Computed values

| Formula | Space group | Case | Functional | Remark | Result |
|---|---|---|---|---|---|
| WMo2Cr | P4/mmm | - | DFT-HSE06 | - | DOS near E_F (about ±0.4 eV) 0.420 states/eV per atom |
| NiPdPt6Ge4 | Pm, #6 | - | SOGGA | doubtful: it relaxed to a cell whose proportions differ from the given one's by over 8% | DOS near E_F (about ±0.4 eV) 0.350 states/eV per atom; energy of mixing ΔE_mix (reference states: PdPt3Ge2 and NiPt3Ge2, both in space group Pmc21) 3.728 meV atom⁻¹ |
| La2MnAu3Ge4 | P-4m2, #115 | - | TM | - | DOS near E_F (about ±0.4 eV) 0.418 states/eV per atom; degree of spin polarisation around E_F -13.99 %; maximum local spin moment 3.740 μ_B |
| La2Fe3 | P-3m1 | - | DFT-PBEsol | - | DOS near E_F (about ±0.4 eV) 1.235 states/eV per atom; degree of spin polarisation around E_F 1.07 %; maximum local spin moment 1.643 μ_B |
| Au4Ag5InSn2 | P3m1, #156 | neutral Au vacancy defect (VAu) (site 1 of 4), simulation box of 48 atoms | DFT-r2SCAN | - | DOS near E_F (about ±0.4 eV) 0.303 states/eV per atom |
| TiCuAl | Amm2 | Ag substituting for Cu (site 2 of 3), 1 in 12 | optPBE-vdW | - | DOS near E_F (about ±0.4 eV) 0.811 states/eV per atom; degree of spin polarisation around E_F -6.12 %; total spin moment per cell 12.24 μ_B; maximum local spin moment 0.866 μ_B |
| HfTiP | P31m | neutral P vacancy (next to 3 Hf and 6 Ti), 27-atom cell | EV93 | - | DOS near E_F (about ±0.4 eV) 0.608 states/eV per atom |
| Sr2MgRhO6 | R-3, #148 | - | DFT-HSE06 | not the ground state | DOS near E_F (about ±0.4 eV) 0.023 states/eV per atom; degree of spin polarisation around E_F -98.60 %; maximum local spin moment 1.461 μ_B |
| In5Sn3 | P4/mmm | Si substituting for In (site 1 of 3), 1 in 20 | DFT-r2SCAN | - | DOS near E_F (about ±0.4 eV) 0.461 states/eV per atom |
| Pt5Ag6 | Cm | Pd substituting for Pt (next to 8 Ag and 4 Pt), 1 in 15 | SG4 | - | DOS near E_F (about ±0.4 eV) 0.573 states/eV per atom |
| VPdNi4 | F-43m, #216 | - | BEEF-vdW | - | DOS near E_F (about ±0.4 eV) 1.049 states/eV per atom |
| cerium fluorosulfide (CeSF) | P4/nmm, #129 | - | v2-sregTM | - | DOS near E_F (about ±0.4 eV) 1.073 states/eV per atom; degree of spin polarisation around E_F 94.97 %; maximum local spin moment 0.923 μ_B |